First-principles data

1. melilite-type Ba2FeGe2O7, germanium-site aluminum, 1/8 substitution: r²SCAN a 8.435 angstrom, lattice constant c 5.521 angstrom, average distance from the dopant site to its 4 nearest neighbors 1.766 angstrom, relative change in volume per atom -1.068 %
2. β-Li3TaO4 [C2/c], oxygen-site phosphorus (site 4 of 4), 1/16 substitution: MN15-L theoretical HOMO-LUMO gap 1.252 eV
3. Ba2AlSiP [P-1], neutral phosphorus-on-aluminum antisite defect, simulation box of 30 atoms: r²SCAN theoretical HOMO-LUMO gap 0.000 eV
4. Zr2CuGe4 [Cmcm]: PBEsol enthalpy of formation -0.6 eV per atom
5. CaRuNiSi2 [I-4m2], (100) face, 5.9 Å slab: HSE06 (remark: doubtful: it includes the strain energy of another functional's geometry) γ_surf 1.8 J m-2
6. MgBe2P2 [P-3m1], (11-20) face, 9.1 Å slab: BLYP electron affinity (EA) 3.6 eV
7. LiSn3BiTe5 [R3m], (11-20) face, 8.8 Å slab: r²SCAN theoretical minimum vertical band gap 0.837 eV
8. GaN, (110)-oriented slab, ≈8 Å thick, Ga → Al substitution at the outermost Ga sites: r²SCAN valence band maximum below the vacuum level 4.7 eV
9. Ba2AgSbO6 [I4/m], (100) face, 5.6 Å slab: r2SCAN+D4 γ_surf 1.1 J m-2
10. CoPt2Ni3 [P3m1]: PET-OMat-S (machine-learned potential) lowest zone-center optical phonon frequency (negative if imaginary) 47.46 cm^-1
11. La4Ru4AlGa [C2]: HSE06 density of states within about 0.4 eV of the Fermi energy 0.379 states/eV per atom, mixing energy relative to La2Ru2Al and La2Ru2Ga in the C2/c structure -0.014 meV atom⁻¹
12. Ti3TaCoAl5 [P4mm]: HSE06 theoretical bandgap 0.0 eV
13. Sr2PAt [R-3m], neutral vacant strontium site, 28 atoms per supercell, pure elements as reference: PBEsol E_f 4.8 eV
14. Cu3Si [Pmmn], copper-site iron (site 1 of 2), 1/24 substitution: HSE12 density of states within about 0.4 eV of the Fermi energy 0.202 states/eV per atom, degree of spin polarisation around EF -0.40 %, net magnetic moment of the simulation cell (spin only) 2.808 μB, largest local spin magnetic moment μ_spin 2.921 μB
15. CrIr [P4/mmm], (101) face, 8.6 Å slab: vdW-DF3-opt1 vacuum work function 5.3 eV
16. Ni2Si [Pmmn], (010) surface, 5.6 Å film: PBEsol γ_surf 2.2 J m-2